Computed values

r²SCAN predicts that YAl13N14 in C222 has an energy of formation of -1.55 eV per atom. LDA predicts that GaSnTaO6 in P42nm (elements: metals) has an energy of the cheapest swap of two unlike atoms of 0.06 eV. RPBE gives the (11-20) face of Ni3GaSb in P-6m2 an adsorption energy of H by RPBE of -0.44 eV, an adsorption energy of CH3 by RPBE of 0.92 eV and an adsorption energy of H less that of CH3 by RPBE of -1.35 eV. r²SCAN predicts that TaNbReIn in P4/nmm has a net moment of 0.00 μB per atom. r²SCAN gives Ni4Mn3ScTi8O24 in R3 a density of 4.83 g/cm³, an energy above competing phases of 26 meV/atom, a cohesive energy of 6.18 eV/atom and a states at Fermi level of 0.28 per eV per atom. r²SCAN predicts that TaNbS3 in Cmc21 has a volume of 18.4 Å³ per atom. HSE06 predicts that Ho16Ga31Sb in Cm (remark: 4f levels left out) has a calculated band gap of 0.00 eV. r²SCAN predicts that Ti4Al3Si5 in Amm2 has an energy of formation of -0.52 eV per atom.